Relaxed structures from a DFT study of Pd on Ge's site at the 30° Shockley partial in Ge (Fd-3m)

They can include metastable forms and reference structures, such as a clean host or a free molecule. Learned potentials proposed many of the starting structures, and made any amorphous part.

The defect in the dipole's cell (Ge575Pd, charge -2), relaxed in r2SCAN:
576
Lattice="21.4749 -19.7064 0.976 20.3655 19.7064 -0.8394 0 0 16.0607" pbc="T T T"
Ge 12.507 6.937 -0.278
Ge 12.514 9.419 -0.322
Ge 28.771 10.245 -0.294
Ge 17.224 6.143 -0.157
Ge 26.492 6.962 -0.198
Ge 26.469 9.41 -0.204
Ge 14.854 10.234 -0.206
Ge 14.879 12.704 -0.184
Ge 17.279 3.684 -0.089
Ge 24.245 3.682 -0.081
Ge 24.187 6.136 -0.137
Ge 19.546 6.957 -0.131
Ge 19.525 9.416 -0.147
Ge 21.845 10.234 -0.147
Ge 21.852 12.693 -0.117
Ge 17.219 13.517 -0.122
Ge 24.168 13.515 -0.148
Ge 24.206 15.972 -0.08
Ge 21.942 2.859 -0.048
Ge 17.28 15.979 -0.048
Ge 19.619 16.808 -0.025
Ge 19.748 -0.417 0.093
Ge 26.669 -0.411 0.113
Ge 15.199 0.401 0.077
Ge 22.046 0.403 0.071
Ge 19.893 -2.874 0.199
Ge 12.935 -0.432 0.155
Ge 12.971 -2.904 0.287
Ge 26.889 -2.862 0.279
Ge 29.339 -6.945 0.447
Ge 10.748 -6.307 0.454
Ge 10.742 -3.9 0.456
Ge 31.698 -3.665 0.52
Ge 8.411 -7.029 0.576
Ge 31.686 -6.133 0.586
Ge 6.143 -2.895 0.698
Ge 34.043 -2.861 0.901
Ge 6.204 -0.409 0.874
Ge 3.948 0.43 0.969
Ge 41.285 -0.424 1.099
Ge 38.995 0.411 1.151
Ge 4.23 2.889 1.198
Ge 34.228 -0.398 1.315
Ge 6.6 3.69 1.281
Ge 6.647 6.157 1.372
Ge 34.542 3.748 1.467
Ge 34.572 6.188 1.518
Ge 8.996 6.941 1.589
Ge 29.953 6.982 1.64
Ge 32.234 2.971 1.672
Ge 29.941 9.426 1.677
Ge 11.357 10.248 1.671
Ge 9.6 -0.655 1.792
Ge 11.434 2.809 1.758
Ge 13.755 3.668 1.839
Ge 27.712 3.672 1.818
Ge 13.712 6.134 1.757
Ge 27.66 6.132 1.79
Ge 16.041 6.956 1.835
Ge 16.029 9.42 1.814
Ge 25.312 10.229 1.812
Ge 25.313 12.679 1.84
Ge 18.457 2.859 1.945
Ge 25.409 2.865 1.935
Ge 20.769 3.678 1.947
Ge 20.711 6.135 1.886
Ge 23.024 6.955 1.87
Ge 23.001 9.409 1.857
Ge 18.358 10.236 1.858
Ge 18.375 12.698 1.888
Ge 20.701 13.519 1.901
Ge 30.02 -0.408 1.967
Ge 20.754 15.978 1.974
Ge 23.076 16.811 1.951
Ge 16.286 -0.424 2.139
Ge 23.21 -0.419 2.096
Ge 11.749 0.381 2.136
Ge 18.585 0.404 2.099
Ge 25.488 0.41 2.075
Ge 18.752 -16.822 2.175
Ge 21.076 -15.989 2.161
Ge 21.133 -13.53 2.24
Ge 21.072 -3.693 2.22
Ge 16.424 -2.881 2.229
Ge 23.382 -2.874 2.227
Ge 16.514 -12.699 2.292
Ge 23.46 -12.708 2.262
Ge 16.521 -10.248 2.324
Ge 23.481 -10.246 2.298
Ge 18.832 -9.425 2.289
Ge 18.813 -6.971 2.281
Ge 25.803 -6.965 2.334
Ge 14.172 -6.173 2.343
Ge 21.126 -6.15 2.274
Ge 14.131 -3.717 2.292
Ge 28.091 -3.673 2.336
Ge 32.188 0.613 2.32
Ge 11.892 -9.474 2.442
Ge 25.81 -9.429 2.352
Ge 28.132 -6.139 2.423
Ge 9.584 -3.012 2.43
Ge 30.42 -2.82 2.42
Ge 30.495 -10.279 2.525
Ge 11.881 -7.033 2.472
Ge 32.855 -6.983 2.613
Ge 7.255 -6.219 2.603
Ge 7.278 -3.78 2.65
Ge 35.197 -6.172 2.796
Ge 7.58 0.375 2.799
Ge 35.251 -3.704 2.879
Ge 37.614 -2.901 2.951
Ge 2.831 -0.423 2.968
Ge 0.547 0.417 3.024
Ge 37.879 -0.438 3.155
Ge 35.615 0.392 3.232
Ge 7.8 2.824 3.271
Ge 35.685 2.877 3.421
Ge 33.421 6.999 3.547
Ge 10.176 6.08 3.634
Ge 10.171 3.583 3.691
Ge 31.087 3.867 3.652
Ge 31.083 6.275 3.667
Ge 12.515 6.929 3.743
Ge 12.519 9.409 3.705
Ge 28.787 10.23 3.715
Ge 28.854 2.874 3.839
Ge 26.503 6.963 3.805
Ge 26.475 9.415 3.805
Ge 14.855 10.235 3.812
Ge 14.877 12.707 3.84
Ge 14.949 2.85 3.891
Ge 17.27 3.676 3.93
Ge 24.246 3.687 3.934
Ge 17.217 6.136 3.86
Ge 24.194 6.141 3.877
Ge 19.539 6.955 3.884
Ge 19.524 9.415 3.867
Ge 21.844 10.236 3.867
Ge 21.859 12.695 3.895
Ge 17.217 13.516 3.902
Ge 24.177 13.521 3.862
Ge 24.226 15.978 3.928
Ge 28.902 0.399 3.989
Ge 21.944 2.861 3.967
Ge 17.274 15.978 3.982
Ge 19.61 16.808 3.999
Ge 19.775 -0.416 4.108
Ge 26.63 -0.411 4.105
Ge 15.075 0.397 4.128
Ge 22.063 0.405 4.093
Ge 22.215 -16.816 4.161
Ge 17.623 -15.987 4.208
Ge 24.556 -15.986 4.19
Ge 17.596 -3.7 4.238
Ge 19.898 -2.872 4.215
Ge 12.767 -0.459 4.235
Ge 17.664 -13.529 4.28
Ge 24.618 -13.524 4.274
Ge 19.98 -12.705 4.258
Ge 26.958 -12.711 4.345
Ge 19.992 -10.246 4.294
Ge 15.363 -9.43 4.342
Ge 22.313 -9.426 4.303
Ge 15.345 -6.979 4.339
Ge 22.296 -6.967 4.293
Ge 17.651 -6.154 4.29
Ge 24.618 -6.151 4.326
Ge 24.565 -3.692 4.262
Ge 12.974 -2.907 4.309
Ge 26.881 -2.861 4.306
Ge 13.064 -10.275 4.42
Ge 26.988 -10.24 4.374
Ge 29.328 -9.426 4.503
Ge 29.337 -6.942 4.459
Ge 10.701 -6.179 4.477
Ge 10.685 -3.715 4.488
Ge 31.679 -3.596 4.503
Ge 8.407 -7.028 4.59
Ge 31.679 -6.092 4.562
Ge 6.187 -2.925 4.704
Ge 6.402 -0.458 4.819
Ge 34.076 -2.862 4.88
Ge 4.101 0.41 4.932
Ge 32.291 0.624 4.894
Ge 34.441 -0.422 5.223
Ge 41.231 -0.425 5.156
Ge 38.947 0.413 5.219
Ge 4.254 2.88 5.202
Ge 6.615 3.682 5.277
Ge 6.657 6.154 5.377
Ge 34.576 3.768 5.452
Ge 34.585 6.205 5.53
Ge 32.279 2.981 5.564
Ge 9.003 6.944 5.599
Ge 29.946 7.018 5.712
Ge 29.939 9.452 5.721
Ge 11.348 10.278 5.675
Ge 11.403 2.791 5.789
Ge 27.702 3.702 5.845
Ge 13.703 6.116 5.781
Ge 27.653 6.157 5.811
Ge 16.029 9.412 5.829
Ge 25.308 10.236 5.819
Ge 30.253 -0.361 5.93
Ge 13.738 3.646 5.862
Ge 20.712 6.138 5.899
Ge 16.034 6.947 5.852
Ge 23.024 6.958 5.882
Ge 22.999 9.412 5.87
Ge 18.359 10.23 5.873
Ge 18.382 12.692 5.901
Ge 25.305 12.681 5.856
Ge 20.708 13.517 5.913
Ge 18.46 2.861 5.958
Ge 25.408 2.869 5.95
Ge 20.769 3.682 5.96
Ge 20.766 15.976 5.983
Ge 23.09 16.81 5.959
Ge 16.32 -0.424 6.111
Ge 23.221 -0.415 6.124
Ge 18.607 0.407 6.093
Ge 25.51 0.412 6.107
Ge 18.75 -16.818 6.2
Ge 21.075 -15.983 6.185
Ge 21.072 -3.689 6.239
Ge 16.43 -2.88 6.239
Ge 21.132 -13.524 6.26
Ge 16.525 -12.688 6.303
Ge 23.459 -12.698 6.281
Ge 16.526 -10.238 6.34
Ge 23.484 -10.236 6.315
Ge 18.837 -9.419 6.307
Ge 18.815 -6.965 6.302
Ge 21.128 -6.146 6.294
Ge 14.138 -3.718 6.315
Ge 23.383 -2.87 6.25
Ge 11.574 0.355 6.259
Ge 11.895 -9.469 6.432
Ge 25.815 -9.418 6.37
Ge 11.888 -7.032 6.436
Ge 25.813 -6.951 6.351
Ge 14.18 -6.172 6.352
Ge 28.146 -6.122 6.437
Ge 28.108 -3.648 6.358
Ge 30.446 -2.793 6.436
Ge 30.495 -10.275 6.541
Ge 32.834 -6.938 6.619
Ge 7.249 -6.226 6.624
Ge 9.55 -3.001 6.58
Ge 7.256 -3.789 6.699
Ge 35.185 -6.16 6.815
Ge 35.225 -3.69 6.907
Ge 2.904 -0.421 6.925
Ge 7.391 0.413 6.924
Ge 37.588 -2.889 6.971
Ge 0.621 0.419 6.992
Ge 37.76 -0.418 7.211
Ge 9.528 -0.649 7.257
Ge 35.464 0.444 7.309
Ge 7.763 2.848 7.305
Ge 35.653 2.913 7.448
Ge 31.148 3.714 7.649
Ge 33.429 7.009 7.563
Ge 10.152 3.592 7.713
Ge 10.166 6.088 7.653
Ge 31.13 6.17 7.669
Ge 12.512 9.425 7.709
Ge 28.772 10.251 7.738
Ge 28.861 2.901 7.849
Ge 12.506 6.939 7.752
Ge 26.484 6.988 7.813
Ge 26.464 9.429 7.813
Ge 14.854 10.234 7.822
Ge 14.88 12.704 7.847
Ge 14.965 2.849 7.905
Ge 17.278 3.685 7.944
Ge 24.241 3.687 7.95
Ge 17.224 6.143 7.876
Ge 24.186 6.142 7.89
Ge 19.546 6.958 7.901
Ge 19.526 9.417 7.885
Ge 21.846 10.236 7.884
Ge 21.853 12.695 7.915
Ge 17.221 13.516 7.907
Ge 24.169 13.515 7.884
Ge 29.077 0.454 7.96
Ge 21.941 2.861 7.98
Ge 17.283 15.978 7.984
Ge 24.207 15.972 7.952
Ge 19.623 16.809 8.004
Ge 19.756 -0.415 8.132
Ge 26.769 -0.392 8.084
Ge 15.195 0.4 8.113
Ge 22.057 0.405 8.117
Ge 22.234 -16.814 8.17
Ge 17.611 -15.985 8.229
Ge 24.572 -15.985 8.195
Ge 19.901 -2.87 8.237
Ge 12.931 -0.432 8.189
Ge 17.661 -13.525 8.299
Ge 24.626 -13.523 8.282
Ge 19.979 -12.701 8.276
Ge 19.998 -10.241 8.31
Ge 22.318 -9.418 8.32
Ge 22.309 -6.957 8.309
Ge 17.645 -6.149 8.309
Ge 24.632 -6.136 8.344
Ge 17.596 -3.692 8.257
Ge 24.585 -3.674 8.28
Ge 12.971 -2.903 8.318
Ge 26.908 -2.846 8.333
Ge 26.967 -12.714 8.355
Ge 13.051 -10.25 8.436
Ge 26.991 -10.24 8.39
Ge 15.362 -9.43 8.359
Ge 15.339 -6.979 8.358
Ge 29.328 -9.419 8.518
Ge 29.334 -6.931 8.482
Ge 10.749 -6.305 8.484
Ge 10.742 -3.898 8.487
Ge 8.411 -7.026 8.607
Ge 31.668 -6.067 8.589
Ge 31.659 -3.564 8.556
Ge 6.144 -2.896 8.729
Ge 34.048 -2.836 8.911
Ge 6.202 -0.409 8.906
Ge 3.946 0.43 9.002
Ge 41.306 -0.424 9.124
Ge 39.026 0.416 9.177
Ge 4.231 2.89 9.23
Ge 34.296 -0.385 9.314
Ge 6.601 3.692 9.313
Ge 6.648 6.161 9.404
Ge 34.56 3.769 9.499
Ge 34.586 6.206 9.551
Ge 8.997 6.949 9.619
Ge 32.25 3.019 9.697
Ge 29.96 7.005 9.689
Ge 29.946 9.443 9.714
Ge 11.349 10.281 9.687
Ge 9.598 -0.656 9.824
Ge 11.434 2.809 9.789
Ge 27.689 3.76 9.836
Ge 13.711 6.135 9.786
Ge 27.651 6.194 9.802
Ge 16.028 9.423 9.845
Ge 25.314 10.228 9.843
Ge 13.754 3.669 9.869
Ge 20.713 6.136 9.917
Ge 16.04 6.959 9.866
Ge 23.026 6.956 9.901
Ge 23.002 9.41 9.887
Ge 18.358 10.238 9.888
Ge 18.373 12.7 9.92
Ge 25.313 12.677 9.871
Ge 20.7 13.519 9.932
Ge 18.459 2.861 9.975
Ge 25.42 2.873 9.953
Ge 20.772 3.679 9.978
Ge 20.753 15.979 10.006
Ge 23.076 16.809 9.984
Ge 23.287 -0.402 10.115
Ge 30.082 -0.323 10.083
Ge 18.586 0.406 10.131
Ge 25.6 0.42 10.101
Ge 18.762 -16.817 10.207
Ge 21.084 -15.984 10.193
Ge 16.288 -0.423 10.171
Ge 11.745 0.381 10.168
Ge 21.138 -13.524 10.272
Ge 16.526 -12.685 10.324
Ge 23.465 -12.701 10.294
Ge 23.488 -10.237 10.331
Ge 18.841 -9.415 10.321
Ge 18.825 -6.96 10.313
Ge 21.139 -6.137 10.309
Ge 14.132 -3.713 10.323
Ge 21.092 -3.68 10.255
Ge 16.425 -2.878 10.261
Ge 23.41 -2.857 10.273
Ge 32.281 0.658 10.258
Ge 16.53 -10.236 10.356
Ge 25.817 -9.415 10.385
Ge 25.817 -6.947 10.372
Ge 14.175 -6.168 10.375
Ge 28.115 -3.641 10.393
Ge 11.897 -9.463 10.477
Ge 11.884 -7.025 10.504
Ge 28.145 -6.114 10.465
Ge 9.583 -3.013 10.462
Ge 30.428 -2.756 10.507
Ge 30.494 -10.268 10.558
Ge 32.838 -6.936 10.635
Ge 7.256 -6.22 10.636
Ge 7.278 -3.781 10.682
Ge 35.193 -6.162 10.817
Ge 7.576 0.375 10.83
Ge 35.239 -3.698 10.907
Ge 37.609 -2.897 10.974
Ge 2.829 -0.424 11.003
Ge 0.544 0.417 11.061
Ge 37.911 -0.438 11.172
Ge 35.657 0.389 11.253
Ge 7.8 2.825 11.302
Ge 35.687 2.871 11.453
Ge 33.431 7.01 11.581
Ge 10.171 3.586 11.721
Ge 31.102 3.869 11.701
Ge 10.175 6.083 11.663
Ge 31.103 6.273 11.705
Ge 12.514 9.424 11.723
Ge 28.833 2.979 11.823
Ge 12.511 6.94 11.765
Ge 26.505 6.965 11.846
Ge 26.476 9.415 11.84
Ge 14.851 10.244 11.84
Ge 28.789 10.23 11.754
Ge 14.95 2.851 11.921
Ge 17.218 6.138 11.89
Ge 24.198 6.138 11.905
Ge 19.541 6.955 11.915
Ge 19.524 9.415 11.898
Ge 21.845 10.235 11.898
Ge 14.868 12.716 11.869
Ge 21.858 12.695 11.927
Ge 17.211 13.519 11.931
Ge 24.178 13.515 11.896
Ge 21.954 2.862 11.994
Ge 17.272 3.677 11.96
Ge 24.258 3.683 11.965
Ge 17.265 15.981 12.011
Ge 24.225 15.975 11.961
Ge 19.603 16.808 12.028
Ge 19.797 -0.413 12.126
Ge 22.094 0.407 12.105
Ge 29.039 0.582 12.132
Ge 22.216 -16.816 12.194
Ge 17.622 -15.985 12.238
Ge 24.556 -15.984 12.222
Ge 19.904 -2.868 12.245
Ge 26.774 -0.346 12.159
Ge 15.074 0.399 12.158
Ge 17.668 -13.528 12.312
Ge 24.62 -13.521 12.305
Ge 19.983 -12.699 12.29
Ge 20 -10.238 12.325
Ge 22.322 -9.412 12.335
Ge 22.316 -6.95 12.326
Ge 17.655 -6.15 12.32
Ge 17.602 -3.696 12.268
Ge 24.621 -3.655 12.306
Ge 12.973 -2.906 12.34
Ge 12.767 -0.458 12.265
Ge 26.959 -12.706 12.376
Ge 26.992 -10.233 12.407
Ge 15.369 -9.423 12.374
Ge 15.35 -6.974 12.37
Ge 24.641 -6.122 12.364
Ge 26.95 -2.807 12.382
Ge 13.072 -10.268 12.451
Ge 29.329 -9.411 12.537
Ge 29.349 -6.923 12.502
Ge 10.701 -6.178 12.51
Ge 10.685 -3.715 12.52
Ge 8.408 -7.028 12.625
Ge 31.681 -6.051 12.602
Ge 31.655 -3.543 12.626
Ge 6.185 -2.926 12.735
Ge 32.237 0.457 12.762
Ge 34.078 -2.855 12.908
Ge 6.399 -0.458 12.852
Ge 4.097 0.409 12.967
Ge 34.44 -0.415 13.211
Ge 41.22 -0.424 13.194
Ge 4.252 2.879 13.233
Ge 38.932 0.41 13.26
Ge 6.614 3.682 13.307
Ge 6.657 6.153 13.407
Ge 34.528 3.725 13.474
Ge 32.255 2.824 13.569
Ge 34.572 6.171 13.559
Ge 9.002 6.944 13.629
Ge 29.953 6.999 13.75
Ge 11.349 10.274 13.702
Ge 11.403 2.792 13.818
Ge 13.701 6.122 13.805
Ge 29.943 9.437 13.756
Ge 13.738 3.651 13.889
Ge 27.713 3.698 13.891
Ge 20.715 6.136 13.928
Ge 27.656 6.148 13.855
Ge 16.033 6.95 13.881
Ge 23.029 6.953 13.912
Ge 16.025 9.416 13.857
Ge 23 9.407 13.901
Ge 18.357 10.232 13.903
Ge 25.312 10.224 13.859
Ge 18.378 12.694 13.93
Ge 25.307 12.673 13.892
Ge 20.705 13.517 13.943
Pd 30.302 -0.287 13.98
Ge 18.464 2.862 13.986
Ge 25.418 2.865 13.983
Ge 20.775 3.68 13.989
Ge 20.761 15.977 14.012
Ge 23.086 16.809 13.99
Ge 16.325 -0.424 14.135
Ge 23.234 -0.412 14.143
Ge 18.615 0.407 14.111
Ge 25.526 0.407 14.129
Ge 18.744 -16.82 14.231
Ge 21.071 -15.984 14.216
Ge 21.133 -13.523 14.291
Ge 16.512 -12.704 14.333
Ge 23.46 -12.694 14.311
Ge 23.492 -10.229 14.346
Ge 18.833 -9.425 14.338
Ge 18.815 -6.969 14.331
Ge 21.128 -6.146 14.323
Ge 14.138 -3.718 14.344
Ge 21.077 -3.689 14.266
Ge 16.43 -2.88 14.266
Ge 23.388 -2.867 14.278
Ge 11.574 0.355 14.289
Ge 16.521 -10.251 14.37
Ge 25.824 -9.402 14.4
Ge 25.84 -6.929 14.385
Ge 14.179 -6.173 14.382
Ge 28.243 -3.572 14.417
Ge 11.895 -9.473 14.463
Ge 11.888 -7.035 14.468
Ge 28.171 -6.066 14.476
Ge 30.496 -10.275 14.569
Ge 32.833 -6.948 14.646
Ge 9.55 -3.002 14.61
Ge 30.585 -2.594 14.614
Ge 7.248 -6.227 14.657
Ge 7.255 -3.789 14.73
Ge 35.179 -6.157 14.85
Ge 35.219 -3.687 14.937
Ge 37.579 -2.89 15.004
Ge 2.896 -0.422 14.959
Ge 0.609 0.417 15.029
Ge 7.393 0.413 14.954
Ge 37.716 -0.418 15.249
Ge 9.529 -0.649 15.286
Ge 35.402 0.433 15.34
Ge 7.763 2.847 15.335
Ge 35.632 2.9 15.47
Ge 33.411 6.979 15.588
Ge 10.153 3.591 15.743
Ge 31.126 3.613 15.654
Ge 10.166 6.086 15.682
Ge 31.124 6.095 15.695
Ge 28.962 0.285 15.876
Ge 28.846 2.77 15.875
Ge 14.965 2.851 15.932
Ge 22.229 -16.816 16.2
Ge 24.568 -15.987 16.225
Ge 17.594 -15.994 16.258
Ge 17.652 -13.535 16.328
Ge 24.624 -13.525 16.311
Ge 19.971 -12.709 16.306
Ge 19.992 -10.25 16.34
Ge 22.311 -9.428 16.349
Ge 22.301 -6.97 16.337
Ge 17.639 -6.156 16.336
Ge 17.59 -3.698 16.284
Ge 24.575 -3.694 16.304
Ge 26.964 -12.719 16.384
Ge 26.99 -10.246 16.417
Ge 15.353 -9.443 16.388
Ge 15.333 -6.989 16.387
Ge 24.621 -6.15 16.369
Ge 13.043 -10.273 16.465
Ge 29.326 -9.428 16.548
